Computed values

At the DFT-r2SCAN level, the (100) facet of In2O3 (indium oxide) (space group #12) (17.4 Å film) shows a surface formation energy of 0.96 J/m².
At the rVV10 level, a 2D form of PbO (lead(II) oxide) (space group #129) (2 layers) shows a cleavage energy of 0.46 J/m².